{"formula": "PdPtSi", "sg": "P-62m", "xc": "PBEsol", "ΔHf [eV atom⁻¹]": -0.77}
{"formula": "RbCuVN2", "sg": "P-4m2", "xc": "SevenNet-0 (machine-learned potential)", "ΔHf [eV atom⁻¹]": -0.23}
{"formula": "ZrAlInC", "sg": "P-6m2", "xc": "PBEsol", "ΔHf [eV atom⁻¹]": -0.30}
{"formula": "Sr2LuCr3O8", "sg": "P4/mmm", "xc": "PBE+U", "ΔHf [eV atom⁻¹]": -2.83}
{"formula": "CSi3", "sg": "R3", "xc": "LDA", "remark": "doubtful: it includes the strain energy of another functional's geometry", "ΔHf [eV atom⁻¹]": 0.21}
{"formula": "CoNi2Si6", "sg": "Immm", "xc": "LAK", "remark": "doubtful: it includes the strain energy of another functional's geometry", "ΔHf [eV atom⁻¹]": -0.23}
{"formula": "CaCdZnS3", "sg": "P3m1", "xc": "MACE-MPA-0 (machine-learned potential)", "ΔHf [eV atom⁻¹]": -1.05}
{"formula": "KSrAl7Ge", "sg": "P4mm", "xc": "rSCAN", "remark": "doubtful: it includes the strain energy of another functional's geometry", "ΔHf [eV atom⁻¹]": -0.17}
{"formula": "InB3N3P", "sg": "Pmm2", "xc": "PBE+D3(BJ)", "ΔHf [eV atom⁻¹]": -0.07}
{"formula": "ScYAlN3", "sg": "P3m1", "xc": "PBE", "ΔHf [eV atom⁻¹]": -1.46}
{"formula": "HfZr2SnO8", "sg": "I-4", "xc": "PBEsol", "ΔHf [eV atom⁻¹]": -3.06}
{"formula": "KMgBi", "sg": "P4/nmm", "xc": "RPBE", "ΔHf [eV atom⁻¹]": -0.46}
{"formula": "tantalum(IV) sulfide", "sg": "R-3m", "xc": "PBE+D3(BJ)", "ΔHf [eV atom⁻¹]": -1.14, "experimental value": "TaS2 (phase not stated): formation enthalpy = -84.6 kcal/mol (298 K)"}
{"formula": "ZrNbTi2Si4", "sg": "Pmmm", "xc": "PET-OMat-S (machine-learned potential)", "ΔHf [eV atom⁻¹]": -0.47}
{"formula": "1T-zirconium(IV) selenide", "sg": "P-3m1", "xc": "optB88-vdW", "ΔHf [eV atom⁻¹]": -1.40}
{"formula": "Ag4In2SnSb", "sg": "Pmm2", "xc": "LDA", "remark": "doubtful: it includes the strain energy of another functional's geometry", "ΔHf [eV atom⁻¹]": 0.10}
{"formula": "PbSiBi2", "sg": "R3m", "xc": "PET-OMAD-S (machine-learned potential)", "remark": "doubtful: it includes the strain energy of another functional's geometry", "ΔHf [eV atom⁻¹]": 0.35}
{"formula": "SnGe2Se3", "sg": "Cm", "xc": "PBEsol", "ΔHf [eV atom⁻¹]": -0.30}
{"formula": "InAlSb2", "sg": "Cm", "xc": "PBEsol", "ΔHf [eV atom⁻¹]": 0.01}
{"formula": "TaNb3S4Se4", "sg": "P3m1", "xc": "PBE+D3(BJ)", "ΔHf [eV atom⁻¹]": -0.99}
{"formula": "YCu2PS2", "sg": "I4/mmm", "xc": "PBEsol", "ΔHf [eV atom⁻¹]": -0.54}
{"formula": "Zr2GeSiO8", "sg": "I-4", "xc": "PBE", "ΔHf [eV atom⁻¹]": -2.76}
{"formula": "wurtzite InN", "sg": "P63mc", "xc": "PBE", "ΔHf [eV atom⁻¹]": -0.03, "experimental value": "formation enthalpy = -4.6 kcal/mol (wurtzite, 298 K)"}
{"formula": "Ag4AsH", "sg": "R-3m", "xc": "MS2", "remark": "doubtful: it includes the strain energy of another functional's geometry", "ΔHf [eV atom⁻¹]": 0.29}